First-principles data

Crystal	Space group	System	Functional	d_min(C–P), q = +2 [Å]	d_min(C–P), q = +1 [Å]	d_min(C–P), q = 0 [Å]	d_min(C–P), q = -1 [Å]
InAlP2	P-4m2	C at an interstitial site	HSE06	1.75	1.78	1.70	1.77